Task: estimate the PBEsol on HSE06 geometries result for the lithium-vacancy pair (Li(Ga)–V(N)) in hexagonal gallium nitride (charge 0, spin 1/2, about Cs symmetry, nucleus: Ga with 4 N at 1.93 to 1.99 Å, 5.27 Å from the atom with the most spin, mean of 2 alike) (remark: this charge is never the stable one).
Answer: quadrupole coupling eQVzz/h of ⁶⁹Ga 14.6 MHz and net spin on the atom (in its Voronoi cell) 0.005 electrons